First-principles data

crystal & space group & system & functional & remark & result \\
\hline
low quartz (silica) & - & tin-oxygen pair (Sn_Si–O_i), charge 0, atom: Sn with 5 O at 1.92 to 2.39 Å, part of the defect & PBEsol ΔSCF on r2SCAN geometries & such values missed their lab check, which had only other elements & core-level Sn 3d binding-energy shift (relative to Sn on Si's site at charge 0) 0.00 eV \\
monoclinic hafnia & P21/c, No. 14 & tin-tin pair (Sn_Hf–Sn_Hf), charge 0, atom: Sn with 7 O at 2.04 to 2.41 Å, part of the defect & HSE06 ΔSCF on r2SCAN geometries & such values missed their lab check, which had only other elements & core-level Sn 3d binding-energy shift (relative to Sn on Hf's site at charge 0) -0.07 eV \\
rutile SnO2 & P42/mnm & Ga on Sn's site next to a vacancy of O, charge +1, atom: Sn with 5 O at 1.97 to 2.04 Å, 2.3 Å from the defect & PBEsol ΔSCF on r2SCAN geometries & such values missed their lab check, which had only other elements & core-level Sn 3d binding-energy shift (relative to the perfect crystal) 0.82 eV \\